DFT results

## SrAl2As2O7 (R-3)
r2SCAN results
mean atomic volume: 15.3 A^3/atom

## UCu2P2 (P-3m1)
r2SCAN results
magnetic moment: 0.00 μB/atom

## Pd6Au5Ge (Immm), (001) slab
r2SCAN results
E_surf: 1.26 J m-2

## CaMn3V4O12 (C2/m)
r2SCAN+U results
mean atomic volume: 10.2 A^3/atom

## MnFeGa (Pnma)
r2SCAN results
site magnetic moment (max.): 3.39 μ_B
magnetization: 1.69 T
abs(P(E_F)): 26 %
energy of the lowest non-ferromagnetic order relative to the ferromagnetic state: 95 meV per magnetic atom

## Sc5SbS4 (Immm)
r2SCAN results
calculated bandgap: 0.00 eV

## Ti3O4 (I4/mmm)
r2SCAN results
bulk modulus B: 233 GPa

## uzonite (tetraarsenic pentasulfide), (10-1) slab
r2SCAN+rVV10 results
E_surf: 0.14 J m-2